DFT results

## amorphous Ga-Zn oxide (Ga:Zn = 2:1), Zn atom (bonded to 4 O; 3.76 Å from the defect) at an O vacancy with one H 4.1 Å away (charge -1; as H on metal; the missing O was bonded to 2 Ga and 1 Zn; the metals nearest to the vacant site are Zn at 1.3 Å, Ga at 1.4 Å, Ga at 2.5 Å, Ga at 3.3 Å and Ga at 3.7 Å)
HSE06 on r2SCAN geometries results
remark: such values missed their lab check; a learned potential made the glass; metals trap two of the electrons; includes a lasting rearrangement of the glass
nuclear quadrupole coupling constant C_Q of ⁶⁷Zn: -27.9 MHz

## Ti–O bond cleavage by F⁻ in the titanium silicate cluster model Ti(OSiH3)2(OH)-OSiH3 in aqueous solution, extra explicit waters: 3, etchant: 1 M, path: new group binds to the metal first
B3LYP-D4/C-PCM results
remark: this method missed its lab check; the metal has fewer neighbors than in many solids, so may react far more easily than its film; the metal may hold too few waters; ωB97M-V's barriers on metals are below measured ones; forms with a further bridge, which can be much lower, were left out
Gibbs free energy increase at 25 °C between the two points that define the ωB97M-V barrier: 18.2 kJ mol⁻¹

## α-GaN, Ir_Ga center, charge 0, spin 1, about Cs symmetry, nucleus: Ga with 4 N at 1.91 to 1.95 Å, 3.25 Å from the atom with the most spin, mean of 2 alike
HSE06 results
remark: the isotropic part lacks core polarization
⁶⁹Ga isotropic hyperfine coupling: 16.2 MHz
axial hyperfine coupling constant b of ⁶⁹Ga (with A∥ = a + 2b): 1.49 MHz

## bare β-Ga2O3(010), O atom (in O2; bonded to O, and to Ga of the surface; accepting an H bond from O; one of 2 alike) of reacted H2O2 (split into O2 (on Ga) and 2 × H (on O)), coverage 0.73 per nm²
r2SCAN+rVV10 results
remark: the surface is metastable, as it has a lower form; other products may be lower
internuclear distance of the oxygen-oxygen bond: 1.49 Å
distance from adsorbate O to the bonded surface Ga atom: 1.87 Å
acceptor···H separation in the H bond accepted from O–H: 1.86 Å
height z (z = 0 at the top heavy atom of the adsorbate-free surface): 1.3 Å

## diamond cubic Si in Fd-3m, #227, (Al_Si + Sn_Si) complex, total magnetization (μB): 1 for q = 0, 0 for q = -1
HISS results
remark: the pair isn't bound at some charges; such values missed their lab check
reorganisation energy λ for q = 0, starting at the q = -1 equilibrium geometry: 0.15 eV
Huang–Rhys factor on the q = 0 potential energy surface, starting from the q = -1 structure: 6.4
effective mode energy in charge state 0, one-dimensional 0/-1 configuration coordinate: 24 meV
reorganisation energy λ for q = -1, starting at the q = 0 equilibrium geometry: 0.20 eV
Huang–Rhys factor on the q = -1 potential energy surface, starting from the q = 0 structure: 6.8
effective mode energy in charge state -1, one-dimensional 0/-1 configuration coordinate: 29 meV

## hydroxylated (101) surface of α-cristobalite SiO2, 4.9 OH nm⁻², all single silanols, reaction O-Mn(EtCp)* + H2S → O-Mn(SH)* + EtCpH (co-reactant's ligand exchange; following O-H* + Mn(EtCp)2 → O-Mn(EtCp)* + EtCpH; the grafted Mn is bonded to one O and one OH of the surface), lateral cell area of 1.63 nm²
transition-state theory on ωB97M-V//r2SCAN+rVV10 results
remark: r2SCAN+rVV10 missed its lab check on barriers; the products lie above the transition state
log10(k/s⁻¹) from the adsorbed state at 300 °C: 6.2
log10(k/s⁻¹) from the adsorbed state at 400 °C: 7.1

## N vacancy with added O near the interface of Si3N4 on the polar faces of Al0.25Ga0.75N, in Al0.25Ga0.75N, 1.4 Å from the metal-polar Al0.25Ga0.75N(0001)/Si3N4 interface (no. 1)
HSE06 results
remark: one site in one model
integrated spin density in charge state -1: 0.00 μB
nearest-neighbour distance of the O atom (O–Ga), q = -1: 1.861 Å
IAO charge of the O atom, charge state -1: -0.75 e

## In-Ga-Zn oxide (amorphous, 2:1:2 metal atomic ratio), O atom (neighbours In at 2.03 Å (which has 4 O), Zn at 2.05 Å (3 O), In at 2.13 Å (5 O), In at 2.29 Å (6 O); 2.96 Å from the defect) at an O vacancy with one H 2.2 Å away (charge -1; as H on metal; the missing O was bonded to 1 In and 3 Zn; the metals nearest to the vacant site are Zn at 1.5 Å, In at 1.9 Å, Zn at 2.4 Å, Zn at 2.5 Å and Zn at 3.7 Å)
HSE06 on r2SCAN geometries results
remark: such values missed their lab check; a learned potential made the glass; metals trap two of the electrons, and in HSE06 such forms are almost never as stable as charge +1
oxygen-17 quadrupolar coupling C_Q: -2.59 MHz
quadrupole asymmetry parameter η: 0.77

## In-Ga-Zn oxide (amorphous, 1:1:2 metal atomic ratio), O atom (bonded to 1 In, 1 Ga and 2 Zn; 3.07 Å from the defect) at an O vacancy holding two H (charge +2; as one H on metal and a hydroxyl; the missing O was bonded to 2 In and 2 Zn; nearest metals Zn at 1.9 Å, In at 2.2 Å, In at 2.5 Å, Zn at 2.6 Å and Ga at 3.3 Å)
HSE06 on r2SCAN geometries results
remark: such values missed their lab check; a learned potential made the glass
oxygen-17 quadrupolar coupling C_Q: -2.13 MHz

## hydroxylated α-Al2O3(1-102), with 4.1 terminal OH and 4.1 bridging OH per nm², ordered monolayer of the aminosilane C14H16F17NSi (O-H* + R-SiMe2(NMe2) → O-SiMe2R* + HNMe2, R = 1H,1H,2H,2H-perfluorodecyl)
BEEF-vdW on rev-vdW-DF2 geometries results
remark: not checked against measurements; a small difference, which magnifies errors
grafting energy per additional molecule between grafting densities of 2.05 and 2.74 nm⁻² (negative = favourable): -0.5 eV

## an antiparallel bilayer of GaSe-type AlSe on SnS2 in AbC AccA stacking, sites lettered from the bottom, anions in capitals, strained to a common lattice
rev-vdW-DF2 results
remark: not checked against measurements
electrostatic potential jump from the vacuum below to the vacuum above: 175.1 mV
interlayer shear phonon frequency with the layers treated as rigid: 17.8 cm-1
ω_LBM (rigid layers): 32.1 cm-1

## Si vacancy with added 3 H near the interface of SiO2 on the polar faces of 4H-SiC, 0.7 Å into the 4H-SiC from its (0001) silicon-face interface with SiO2 (interface 1)
HSE06 results
remark: one site in one model
integrated spin density in charge state 0: 1 μB
largest Hirshfeld atomic magnetic moment, on C, in charge state 0: 0.59 μB

## a Ge dangling bond (backed by three Si) near the interface of SiO2 on relaxed Si0.75Ge0.25(001), 0.5 Å into the Si0.75Ge0.25 from interface 2, total charge 0, reaction: Ge• + H2O → Ge-OH + H
r2SCAN + transition-state theory with a kT/h prefactor results
remark: one path at one site in one model; the released atom ends up bonded, not free; not checked against measurements
log10 of the reverse-reaction rate per second with zero-point vibrational energy correction, 125 °C: 5.3
log10 of the reverse-reaction rate per second with zero-point vibrational energy correction, 400 °C: 8.7

## reconstructed, initially clean β-Si3N4(0001) surface with 4.0 adsorbed H atoms per nm², reaction H(g) → H(surface), A = 1.50 nm² per surface cell
r2SCAN+rVV10 results
remark: not checked against measurements; its edge-sharing tetrahedra may be unusually reactive
integral reaction energy at this coverage, averaged from zero coverage: -3.76 eV

## InAlP2 in P-4m2, Ag on Al's site
r2SCAN with HSE06 band edges results
lower end of the stable charge-state range: -2 e

## bilayer of HfSSe (S-Hf-Se from the bottom) on GaSe in AbbA AbC stacking, registry given bottom first, anions in caps, strained to a shared lattice constant a
optB86b-vdW results
remark: not checked against measurements; sensitive to the choice of valence shells
total energy with respect to AbbA BcA stacking: 69.16 meV per unit cell
vertical distance between the nearest atomic planes of adjacent layers: 3.652 Å